DFT results

* tetragonal calcium ruthenium arsenide (CaRu2As2) (space group I4/mmm): HSE06 with spin–orbit coupling 300 K intrinsic carrier concentration 4.1e+21 cm⁻³, 600 K intrinsic carrier concentration 4.1e+21 cm⁻³, 900 K intrinsic carrier concentration 4.1e+21 cm⁻³
* tetragonal Ca2Ba2P2S (space group I4/mmm): HSE06 with spin–orbit coupling 600 K intrinsic carrier concentration 1.3e+15 cm⁻³, 900 K intrinsic carrier concentration 9.9e+16 cm⁻³
* hexagonal barium copper phosphide (BaCuP) (space group P6_3/mmc): r2SCAN with spin–orbit coupling (remark: The undoped crystal's own electrons and holes change the coefficient by 10 μV/K or more up to 10²⁰ per cm³ at 300 K, up to 10²¹ at 600 K and up to 10²¹ at 900 K, and the second set's often at heavier doping and lower temperature too. Those values, of which some even have their sign reversed, hang on the overlap, and on giving electrons and holes the same relaxation time. r2SCAN can close a real gap. HSE06 gives these bands no gap) 300 K intrinsic carrier concentration 2.7e+20 cm⁻³, 600 K intrinsic carrier concentration 3.1e+20 cm⁻³, 900 K intrinsic carrier concentration 3.7e+20 cm⁻³
* YAsSe (space group Pnma): r2SCAN with spin–orbit coupling (remark: The undoped crystal's own electrons and holes change the coefficient by 10 μV/K or more up to 10¹⁹ per cm³ at 300 K, up to 10²⁰ at 600 K and up to 10²⁰ at 900 K, and the second set's often at heavier doping and lower temperature too. Those values, of which some even have their sign reversed, hang on the gap, and on giving electrons and holes the same relaxation time. r2SCAN usually makes a gap too narrow. HSE06 gives these bands a gap of 0.10 eV) 300 K intrinsic carrier concentration 2e+18 cm⁻³, 600 K intrinsic carrier concentration 1.3e+19 cm⁻³, 900 K intrinsic carrier concentration 4e+19 cm⁻³
* rhombohedral ordered Mg2Sn0.5Ge0.5 (space group R-3m): r2SCAN with spin–orbit coupling (remark: The undoped crystal's own electrons and holes change the coefficient by 10 μV/K or more up to 10¹⁹ per cm³ at 300 K, up to 10¹⁹ at 600 K and up to 10²⁰ at 900 K, and the second set's often at heavier doping and lower temperature too. Those values, of which some even have their sign reversed, hang on the gap, and on giving electrons and holes the same relaxation time. r2SCAN usually makes a gap too narrow. HSE06 gives these bands a gap of 0.13 eV) 300 K intrinsic carrier concentration 1.9e+18 cm⁻³, 600 K intrinsic carrier concentration 1.3e+19 cm⁻³, 900 K intrinsic carrier concentration 3.7e+19 cm⁻³
* half-Heusler ScPdBi (space group F-43m): HSE06 with spin–orbit coupling 300 K intrinsic carrier concentration 3.7e+17 cm⁻³, 600 K intrinsic carrier concentration 9.3e+18 cm⁻³, 900 K intrinsic carrier concentration 3.4e+19 cm⁻³
* tetragonal cadmium silicon phosphide (space group I-42d): r2SCAN with spin–orbit coupling 900 K intrinsic carrier concentration 2.8e+15 cm⁻³
* ilmenite silver antimonate (space group R-3): r2SCAN with spin–orbit coupling (remark: The undoped crystal's own electrons and holes change the coefficient by 10 μV/K or more up to 10¹⁹ per cm³ at 600 K and up to 10²⁰ at 900 K, and the second set's often at heavier doping and lower temperature too. Those values, of which some even have their sign reversed, hang on the gap, and on giving electrons and holes the same relaxation time. r2SCAN usually makes a gap too narrow. HSE06 gives these bands a gap of 1.79 eV) 600 K intrinsic carrier concentration 3.2e+17 cm⁻³, 900 K intrinsic carrier concentration 4.3e+18 cm⁻³
* orthorhombic CuYBaTe2S (space group Cmcm): HSE06 with spin–orbit coupling 600 K intrinsic carrier concentration 9.3e+14 cm⁻³, 900 K intrinsic carrier concentration 6e+16 cm⁻³
* monoclinic ordered AuSe0.5S0.5 (space group Cm): r2SCAN with spin–orbit coupling (remark: The undoped crystal's own electrons and holes change the coefficient by 10 μV/K or more up to 10¹⁸ per cm³ at 300 K, up to 10¹⁹ at 600 K and up to 10²⁰ at 900 K, and the second set's often at heavier doping and lower temperature too. Those values, of which some even have their sign reversed, hang on the gap, and on giving electrons and holes the same relaxation time. r2SCAN usually makes a gap too narrow. HSE06 gives these bands a gap of 0.55 eV) 300 K intrinsic carrier concentration 2.3e+17 cm⁻³, 600 K intrinsic carrier concentration 7e+18 cm⁻³, 900 K intrinsic carrier concentration 2.8e+19 cm⁻³
* orthorhombic bismuth copper oxide (BiCuO3) (space group Pnma): r2SCAN with spin–orbit coupling (remark: The undoped crystal's own electrons and holes change the coefficient by 10 μV/K or more up to 10¹⁸ per cm³ at 600 K and up to 10²⁰ at 900 K, and the second set's often at heavier doping and lower temperature too. Those values, of which some even have their sign reversed, hang on the gap, and on giving electrons and holes the same relaxation time. r2SCAN usually makes a gap too narrow. HSE06 gives these bands a gap of 1.58 eV) 600 K intrinsic carrier concentration 3.9e+17 cm⁻³, 900 K intrinsic carrier concentration 9.3e+18 cm⁻³
* tetragonal ScBaS2F (space group P4/mmm): r2SCAN with spin–orbit coupling 900 K intrinsic carrier concentration 2.5e+15 cm⁻³
* InGa2As3 (space group Cc): r2SCAN with spin–orbit coupling (remark: The undoped crystal's own electrons and holes change the coefficient by 10 μV/K or more up to 10¹⁸ per cm³ at 900 K, and the second set's often at heavier doping and lower temperature too. Those values hang on the gap, and on giving electrons and holes the same relaxation time. r2SCAN usually makes a gap too narrow. HSE06 gives these bands a gap of 0.91 eV) 300 K intrinsic carrier concentration 2.8e+13 cm⁻³, 600 K intrinsic carrier concentration 2.2e+16 cm⁻³, 900 K intrinsic carrier concentration 2.9e+17 cm⁻³
* rhombohedral PbSb2Te4 (space group R-3m): HSE06 with spin–orbit coupling 300 K intrinsic carrier concentration 6.9e+16 cm⁻³, 600 K intrinsic carrier concentration 1.4e+18 cm⁻³, 900 K intrinsic carrier concentration 7e+18 cm⁻³
* Ba2ZnZrS5 (space group Cmc21): r2SCAN with spin–orbit coupling (remark: The undoped crystal's own electrons and holes change the coefficient by 10 μV/K or more up to 10¹⁸ per cm³ at 900 K, and the second set's often at heavier doping and lower temperature too. Those values hang on the gap, and on giving electrons and holes the same relaxation time. r2SCAN usually makes a gap too narrow. HSE06 gives these bands a gap of 1.78 eV) 600 K intrinsic carrier concentration 8.9e+14 cm⁻³, 900 K intrinsic carrier concentration 9.9e+16 cm⁻³
* monoclinic Au2Tl2P2Se6 (space group C2/m): HSE06 with spin–orbit coupling 900 K intrinsic carrier concentration 7.1e+15 cm⁻³
* tetragonal CrAg6SiO8 (space group I4_1/amd): r2SCAN with spin–orbit coupling (remark: The undoped crystal's own electrons and holes change the coefficient by 10 μV/K or more up to 10²⁰ per cm³ at 300 K, up to 10²⁰ at 600 K and up to 10²¹ at 900 K, and the second set's often at heavier doping and lower temperature too. Those values, of which some even have their sign reversed, hang on the gap, and on giving electrons and holes the same relaxation time. r2SCAN can close a real gap. HSE06 gives these bands a gap of 0.68 eV) 300 K intrinsic carrier concentration 4.9e+19 cm⁻³, 600 K intrinsic carrier concentration 1e+20 cm⁻³, 900 K intrinsic carrier concentration 1.7e+20 cm⁻³
* tetragonal mercury cadmium zinc sulfide (Hg2CdZnS4) (space group I-42m): HSE06 with spin–orbit coupling 900 K intrinsic carrier concentration 6.1e+15 cm⁻³
* tetragonal copper tungsten telluride (Cu2WTe4) (space group I-42m): HSE06 with spin–orbit coupling 600 K intrinsic carrier concentration 9.8e+15 cm⁻³, 900 K intrinsic carrier concentration 5.1e+17 cm⁻³
* orthorhombic silver selenide (space group P2_12_12_1): HSE06 with spin–orbit coupling 300 K intrinsic carrier concentration 5.9e+18 cm⁻³, 600 K intrinsic carrier concentration 1.4e+19 cm⁻³, 900 K intrinsic carrier concentration 2.6e+19 cm⁻³
* tetragonal lanthanum molybdenum nitride (La3MoN5) (space group I4/mcm): HSE06 with spin–orbit coupling 900 K intrinsic carrier concentration 3.8e+16 cm⁻³
* triclinic tantalum sulfide (Ta3S5) (space group P1): HSE06 with spin–orbit coupling 300 K intrinsic carrier concentration 2.7e+19 cm⁻³, 600 K intrinsic carrier concentration 6.4e+19 cm⁻³, 900 K intrinsic carrier concentration 1.2e+20 cm⁻³
* BiCuO2 (space group P21/m): r2SCAN with spin–orbit coupling (remark: The undoped crystal's own electrons and holes change the coefficient by 10 μV/K or more up to 10¹⁹ per cm³ at 900 K, and the second set's often at heavier doping and lower temperature too. Those values, of which some even have their sign reversed, hang on the gap, and on giving electrons and holes the same relaxation time. r2SCAN usually makes a gap too narrow. HSE06 gives these bands a gap of 1.75 eV) 600 K intrinsic carrier concentration 1.4e+16 cm⁻³, 900 K intrinsic carrier concentration 6.1e+17 cm⁻³
* orthorhombic GaAgSeS (space group I2_12_12_1): r2SCAN with spin–orbit coupling (remark: The undoped crystal's own electrons and holes change the coefficient by 10 μV/K or more up to 10¹⁸ per cm³ at 900 K, and the second set's often at heavier doping and lower temperature too. Those values hang on the gap, and on giving electrons and holes the same relaxation time. r2SCAN usually makes a gap too narrow. HSE06 gives these bands a gap of 1.83 eV) 900 K intrinsic carrier concentration 2.4e+16 cm⁻³
* monoclinic IrSiS (space group P2_1/c): HSE06 with spin–orbit coupling 900 K intrinsic carrier concentration 4.3e+15 cm⁻³
* Ba4In6O13 (space group Iba2): HSE06 with spin–orbit coupling 900 K intrinsic carrier concentration 1.3e+15 cm⁻³
* AgCu2TaS4 (space group P-42m): r2SCAN with spin–orbit coupling 900 K intrinsic carrier concentration 1.1e+15 cm⁻³
* AsTe (space group P-3m1): r2SCAN with spin–orbit coupling (remark: The undoped crystal's own electrons and holes change the coefficient by 10 μV/K or more up to 10¹⁹ per cm³ at 300 K, up to 10²⁰ at 600 K and up to 10²⁰ at 900 K, and the second set's often at heavier doping and lower temperature too. Those values, of which some even have their sign reversed, hang on the overlap, and on giving electrons and holes the same relaxation time. r2SCAN can close a real gap. HSE06 gives these bands no gap) 300 K intrinsic carrier concentration 2e+19 cm⁻³, 600 K intrinsic carrier concentration 6.1e+19 cm⁻³, 900 K intrinsic carrier concentration 1.2e+20 cm⁻³
* ScInSe3 (space group Cmc21): HSE06 with spin–orbit coupling 600 K intrinsic carrier concentration 3.2e+14 cm⁻³, 900 K intrinsic carrier concentration 3.9e+16 cm⁻³
* monoclinic silver bismuth scandium selenide (Ag2BiScSe4) (space group P2/m): r2SCAN with spin–orbit coupling (remark: The undoped crystal's own electrons and holes change the coefficient by 10 μV/K or more up to 10¹⁸ per cm³ at 600 K and up to 10¹⁹ at 900 K, and the second set's often at heavier doping and lower temperature too. Those values hang on the gap, and on giving electrons and holes the same relaxation time. r2SCAN usually makes a gap too narrow. HSE06 gives these bands a gap of 0.70 eV) 300 K intrinsic carrier concentration 4.4e+14 cm⁻³, 600 K intrinsic carrier concentration 2.1e+17 cm⁻³, 900 K intrinsic carrier concentration 2.7e+18 cm⁻³
* AlPSe4 (space group P-42c): r2SCAN with spin–orbit coupling 900 K intrinsic carrier concentration 1.6e+15 cm⁻³
* CdSe (space group Fm-3m): HSE06 with spin–orbit coupling 300 K intrinsic carrier concentration 1.2e+17 cm⁻³, 600 K intrinsic carrier concentration 5.9e+18 cm⁻³, 900 K intrinsic carrier concentration 2.7e+19 cm⁻³